Simulation summary

* 4H-SiC, F_C-F_i, C(k) site, total magnetization 1 μ_B (q = +1) and 0 μ_B (q = 0): HSE06 hybrid DFT (remark: such energies were too low in their lab check) vertical emission energy for radiative electron capture at charge state +1 0.27 eV, E_abs for electron photoemission to the conduction band from q = 0 (vertical) 0.56 eV, vertical PL energy, valence band hole captured by the defect at q = 0 2.58 eV, vertical photoionisation energy for hole release from charge state +1 2.87 eV
* monoclinic HfO2, C_O-Si_Hf, 4-fold Hf-coordinated O site, mean distance 2.20 Å, total magnetic moment 0 μB for q = 0 and 1 μB for q = -1: r2SCAN meta-GGA (remark: it has rearranged away from the named sites; one charge is never the lowest (negative U); a lower electronic state was found; the host also self-traps holes; such energies were too low in their lab check) vertical PL energy, valence band hole captured by the defect at q = -1 0.61 eV